Calculated properties

AM05 predicts that indium substituting for titanium (InTi) in cubic SrTiO3 (1 of 8 replaced) (remark: doubtful: it includes the strain energy of another functional's geometry) has a substitution energy E_sub of 7.26 eV.

PET-OMat-S+D3(BJ) (machine-learned potential) gives boron substituting for carbon (BC) (site 4 of 5) in trigonal SnSi4C5 (P3m1) (1 of 15 replaced) a substitution energy E_sub of 1.50 eV.

PET-OMat-S (machine-learned potential) predicts that Br substituting for Se in Mg2Zn2S3Se (P3m1) (under +1.6% of biaxial strain in the (0001) plane (on the ordered crystal's own axes), 1 in 4) has a substitution energy E_sub of 0.81 eV.

PBE+D3(BJ) gives zinc substituting for indium (ZnIn) (site 3 of 4) in trigonal In4Se3S (P3m1) (1 of 16 replaced) (remark: doubtful) a substitution energy E_sub of 0.50 eV.

PBE predicts that Zn substituting for Sc (site 2 of 2) in CdSc2S4 (I-4) (1 in 10) has a substitution energy E_sub of 4.12 eV.

PBEsol gives platinum substituting for nickel (PtNi) in cubic NiCu2 (Fm-3m) (1 of 8 replaced) (remark: doubtful: it includes the strain energy of another functional's geometry) a substitution energy E_sub of -0.31 eV.

AM05 predicts that O substituting for N (site 3 of 5) in Ga6N5P (Cm) (1 in 10) (remark: doubtful: it includes the strain energy of another functional's geometry) has a substitution energy E_sub of -0.93 eV.

MACE-MPA-0 (machine-learned potential) predicts that zirconium substituting for hafnium (ZrHf) (next to 2 C and 4 N) in tetragonal Hf3C2N (I4/mmm) (1 of 15 replaced) has a substitution energy E_sub of 0.31 eV.

PBE gives sodium substituting for lithium (NaLi) (site 1 of 2) in beta-Li3PO4 (Pmn21) (1 of 12 replaced) a substitution energy E_sub of 0.73 eV.

PBE+rVV10L predicts that oxygen substituting for nitrogen (ON) (site 4 of 6) in monoclinic InAlN2 (Cm) (1 of 18 replaced) (remark: doubtful: it includes the strain energy of another functional's geometry) has a substitution energy E_sub of -1.82 eV.

SevenNet-l3i5 (machine-learned potential) predicts that zirconium substituting for hafnium (ZrHf) in trigonal HfTi2N3 (P-3m1) (1 of 4 replaced) has a substitution energy E_sub of 0.28 eV.

r2SCAN gives phosphorus substituting for carbon (PC) in trigonal Si3C (P3m1) (1 of 9 replaced) (remark: doubtful: it includes the strain energy of another functional's geometry) a substitution energy E_sub of -0.58 eV.

PET-OMat-S (machine-learned potential) gives tellurium substituting for selenium (TeSe) in orthorhombic Sn2S3Se (Imm2) (1 of 4 replaced) a substitution energy E_sub of 0.53 eV.

PBE gives arsenic substituting for germanium (AsGe) in wurtzite SiGe (P63mc) (1 of 18 replaced) a substitution energy E_sub of 0.53 eV.

PET-OMat-S (machine-learned potential) gives silicon substituting for gallium (SiGa) in rhombohedral GaBP2 (R3m) (biaxial ε∥ = +1% in (0001) ({111} in cubic indices), 1/7 substitution) a substitution energy E_sub of 0.18 eV.

PBE+D3(BJ) gives sulfur substituting for selenium (SSe) (site 3 of 4) in trigonal InGa3Se4 (P3m1) (1 of 16 replaced) a substitution energy E_sub of -0.25 eV.

MACE-MPA-0 (machine-learned potential) predicts that silver substituting for palladium (AgPd) in pyrite-type PdSe2 (1 of 8 replaced) has a substitution energy E_sub of 0.55 eV.

r2SCAN gives germanium substituting for aluminum (GeAl) (12-fold site) in monoclinic La3Al11 (C2/m) (1 of 22 replaced) a substitution energy E_sub of 0.21 eV.

PET-OMat-S (machine-learned potential) gives chromium substituting for tungsten (CrW) in hexagonal MoWS4 (P-6m2) (+1.6% (0001) epitaxial strain, dopant fraction 1/4) (remark: doubtful: it includes the strain energy of another functional's geometry) a substitution energy E_sub of 0.70 eV.

MACE-MPA-0 (machine-learned potential) gives indium substituting for cobalt (InCo) in tetragonal CoCl2 (I-42d) (1 of 10 replaced) a substitution energy E_sub of -1.19 eV.

LDA gives antimony substituting for selenium (SbSe) in hexagonal ZnSe (+2% (0001) epitaxial strain, dopant fraction 1/18) (remark: doubtful: it includes the strain energy of another functional's geometry) a substitution energy E_sub of 2.53 eV.

PBE+D3(BJ) gives tantalum substituting for titanium (TaTi) in trigonal TiSn2S6 (P-3m1) (1 of 4 replaced) a substitution energy E_sub of 0.67 eV.

PBEsol gives Mn substituting for Ta in TaNbCr4 (F-43m) (1 in 4) a substitution energy E_sub of 1.03 eV.

r²SCAN+rVV10 predicts that tungsten substituting for niobium (WNb) in tetragonal TaNbAl6 (P4/mmm) (1 of 4 replaced) (remark: doubtful: it includes the strain energy of another functional's geometry) has a substitution energy E_sub of 1.33 eV.

MACE-MPA-0 (machine-learned potential) predicts that Hf substituting for Y in C14 YOs2 (P63/mmc) (1 in 12) has a substitution energy E_sub of -0.14 eV.

PBEsol gives aluminum substituting for germanium (AlGe) in orthorhombic GeSiO4 (C2221) (1 of 4 replaced) a substitution energy E_sub of -0.98 eV.

MACE-MPA-0 (machine-learned potential) gives bismuth substituting for silicon (BiSi) (site 3 of 3) in monoclinic Sn2GeSi3N8 (Pm) (1 of 6 replaced) a substitution energy E_sub of 5.30 eV.

PBE+D3(BJ) gives zinc substituting for gallium (ZnGa) (site 3 of 4) in trigonal Ga4Se3S (P3m1) (1 of 16 replaced) (remark: doubtful) a substitution energy E_sub of 0.73 eV.

vdW-DF-cx predicts that tungsten substituting for indium (WIn) in rhombohedral InAlO3 (R32) (1 of 8 replaced) (remark: doubtful: it includes the strain energy of another functional's geometry) has a substitution energy E_sub of 1.69 eV.

LDA gives fluorine substituting for oxygen (FO) in alpha-quartz SiO2 (1 of 18 replaced) (remark: doubtful: it includes the strain energy of another functional's geometry) a substitution energy E_sub of 3.22 eV.

PBE predicts that bismuth substituting for hafnium (BiHf) in tetragonal HfZrGeTiO8 (I-4) (1 of 4 replaced) (remark: doubtful: it includes the strain energy of another functional's geometry) has a substitution energy E_sub of 8.24 eV.

SevenNet-l3i5 (machine-learned potential) predicts that Sn substituting for Tl in BaMg2Tl (Fm-3m) (1 in 8) has a substitution energy E_sub of -0.42 eV.